Computed values

## substitutional F on the O site in amorphous Ga-Zn-O (Ga:Zn = 1:2), O site originally coordinated by Ga (1.85 Å) and three Zn (1.97, 2.02 and 2.12 Å)
DD-PBE0 results
remark: a learned potential made the glass; not checked against measurements; one site in one model
Fermi level, counted upwards from the conduction band minimum, at which the ion takes two electrons and parts into a neutral O vacancy and a distant ion (charge +1): -0.25 eV